amorphous SiO2 with 4.1 OH per nm², reaction O-H* + MoCp2H2 → O-MoH(C5H5)2* + H2 (MoCp2H2 = bis(cyclopentadienyl)dihydridomolybdenum) at a full inhibitor layer of (dimethylamino)trimethylsilane (bound by SiMe3(NMe2) + H* → SiC3H9* + C2H7N; 2.8 per nm²), less one molecule per cell,, 1.45 nm² cell, gas at 10 Pa; transition-state theory on ωB97M-V//r2SCAN+rVV10 (remark: not checked against measurements; a spectator ligand has slipped on or left its metal; one patch of a glass that a learned potential made; the slab has a lower form; with estimated vibrations); Arrhenius activation energy E$_a$ with the adsorbed state as initial state, T = 250 °C: 2.61 eV; log10 of the rate constant from the adsorbed state in s⁻¹ at 250 °C: -12.4; log10(k_−1/s⁻¹) for the reverse step at 250 °C: -7.3; log10 of the reaction probability per surface collision at 250 °C: -22.9
amorphous Si$_3$N$_4$, surface groups: 4.3 NH$_2$/nm² + 4.3 NH/nm², reaction triazole → C2H2N3* + H* (by N-H scission, opening one of the surface's Si-N bonds; triazole = 1,2,4-triazole), supercell area 1.16 nm², p$_{gas}$ = 10 Pa; transition-state theory on rev-vdW-DF2//r2SCAN+rVV10 (remark: this method missed its lab check on sticking probabilities; a lower path may exist; an unconfirmed saddle; its edge-sharing tetrahedra may be unusually reactive; one patch of a glass that a learned potential made; the slab has a lower form; with estimated vibrations); Arrhenius activation energy E$_a$ with the adsorbed state as initial state, T = 250 °C: 0.86 eV; log10 of the rate constant from the adsorbed state in s⁻¹ at 250 °C: 4.1; log10(k_−1/s⁻¹) for the reverse step at 250 °C: 6.3; log10(forward TOF / s⁻¹) at 250 °C, without the back reaction: 0.2
amorphous HfO$_2$ surface bearing 6.7 OH groups per nm², reaction O-H* + Ru(tmm)(CO)3 → O-Ru(CO)3(tmm·H)* (Ru(tmm)(CO)3 = tricarbonyl(trimethylenemethane)ruthenium) at a full inhibitor layer of 3-hexyne (bound by hexyne + H* → C6H11*; 2.5 per nm²), less one molecule per cell,, supercell area 1.19 nm², p$_{gas}$ = 10 Pa; transition-state theory on rev-vdW-DF2//r2SCAN+rVV10 (remark: not checked against measurements; from a constrained structure, not a true saddle; one patch of a glass that a learned potential made; the true top may be higher; with estimated vibrations); Arrhenius activation energy E$_a$ with the adsorbed state as initial state, T = 250 °C: 1.36 eV; log10 of the rate constant from the adsorbed state in s⁻¹ at 250 °C: -1.2; log10(k_−1/s⁻¹) for the reverse step at 250 °C: 5.9; log10(forward TOF / s⁻¹) at 250 °C, without the back reaction: -9.0
bare Ru(0001), reaction Hf(NMe2)4 → Hf(NMe2)3* + NMe2* (Hf(NMe2)4 = tetrakis(dimethylamido)hafnium) at a full inhibitor layer of 1,2,4-triazole (bound by triazole → C2H3N3*; 3.8 per nm²), less one molecule per cell,, 1.57 nm² cell, gas at 10 Pa; transition-state theory on optB88-vdW//r2SCAN+rVV10 (remark: not checked against measurements; from a constrained structure, not a true saddle; the inhibitors move aside, over an unknown barrier; the rate leaves out the wait in a deeper state, so may be far too fast; the top may be a constrained point on the way into the layer; with estimated vibrations); Arrhenius activation energy E$_a$ with the adsorbed state as initial state, T = 250 °C: 0.37 eV; log10 of the rate constant from the adsorbed state in s⁻¹ at 250 °C: 8.5; log10(k_−1/s⁻¹) for the reverse step at 250 °C: 7.0; log10(forward TOF / s⁻¹) at 250 °C, without the back reaction: 3.4
pristine TiN(100), reaction pyrrole → NC4H4* + H* (by N-H scission, with the H going to the surface's N), supercell area 1.16 nm², p$_{gas}$ = 10 Pa; transition-state theory on rev-vdW-DF2//r2SCAN+rVV10 (remark: this method missed its lab check on sticking probabilities); Arrhenius activation energy E$_a$ with the adsorbed state as initial state, T = 250 °C: 0.45 eV; log10 of the rate constant from the adsorbed state in s⁻¹ at 250 °C: 8.2; log10(k_−1/s⁻¹) for the reverse step at 250 °C: 11.4; log10(forward TOF / s⁻¹) at 250 °C, without the back reaction: 2.0
clean (110) surface of tungsten, reaction HfI4 → HfI3* + I* at a full inhibitor layer of butylphosphonic acid (bound by BuPO3H2 → PC4H10O3* + ½ H2; 5.4 per nm²), less one molecule per cell,, supercell area 1.48 nm², p$_{gas}$ = 10 Pa; transition-state theory on optB88-vdW//r2SCAN+rVV10 (remark: not checked against measurements; from a constrained structure, not a true saddle; the inhibitors move aside, over an unknown barrier; the reference layer relaxed to a lower form; the top may be a constrained point on the way into the layer; with estimated vibrations); Arrhenius activation energy E$_a$ with the adsorbed state as initial state, T = 250 °C: 1.68 eV; log10 of the rate constant from the adsorbed state in s⁻¹ at 250 °C: -4.1; log10(k_−1/s⁻¹) for the reverse step at 250 °C: 7.6; log10(forward TOF / s⁻¹) at 250 °C, without the back reaction: -11.6
clean (111) surface of copper, reaction [C6H5S]* + HfCp(NMe2)3 → NMe2* + [C6H5S]Hf(C5H5)(NMe2)2 (HfCp(NMe2)3 = (cyclopentadienyl)tris(dimethylamido)hafnium) at a full inhibitor layer of benzenethiol (bound by PhSH → C6H5S* + ½ H2; 5.4 per nm²), supercell area 1.48 nm², p$_{gas}$ = 10 Pa; transition-state theory on rev-vdW-DF2//r2SCAN+rVV10 (remark: not checked against measurements; a surface atom is drawn up, over an unknown barrier; an inhibitor lifts off the surface, over an unknown barrier; from a constrained structure, not a true saddle; with estimated vibrations); Arrhenius activation energy E$_a$ with the adsorbed state as initial state, T = 250 °C: 1.47 eV; log10 of the rate constant from the adsorbed state in s⁻¹ at 250 °C: -1.4; log10(k_−1/s⁻¹) for the reverse step at 250 °C: 7.9; log10(forward TOF / s⁻¹) at 250 °C, without the back reaction: -11.7
amorphous TiO$_2$ surface bearing 4.1 OH groups per nm², reaction [C6H6N]* + MoCl5 → Cl* + [C6H6N]MoCl4 at a full inhibitor layer of aniline (bound by aniline + OH* → C6H6N* + H2O; 2.7 per nm²), less one molecule per cell,, supercell area 1.46 nm², p$_{gas}$ = 10 Pa; transition-state theory on optB88-vdW//r2SCAN+rVV10 (remark: not checked against measurements; from a constrained structure, not a true saddle; one patch of a glass that a learned potential made; the products lie above the transition state; with estimated vibrations); Arrhenius activation energy E$_a$ with the adsorbed state as initial state, T = 400 °C: 0.15 eV; log10 of the rate constant from the adsorbed state in s⁻¹ at 400 °C: 12.1; log10 of the reaction probability per surface collision at 400 °C: 0.0
amorphous Al$_2$O$_3$ surface bearing 7.2 OH groups per nm², reaction OH* + BuNH2 → C4H10N* + H2O (BuNH2 = butylamine), supercell area 1.11 nm², p$_{gas}$ = 10 Pa; transition-state theory on rev-vdW-DF2//r2SCAN+rVV10 (remark: this method missed its lab check on sticking probabilities; one patch of a glass that a learned potential made; the slab has a lower form); Arrhenius activation energy E$_a$ with the adsorbed state as initial state, T = 250 °C: 1.50 eV; log10 of the rate constant from the adsorbed state in s⁻¹ at 250 °C: -1.6; log10(k_−1/s⁻¹) for the reverse step at 250 °C: 9.7; log10 of the reaction probability per surface collision at 250 °C: -6.2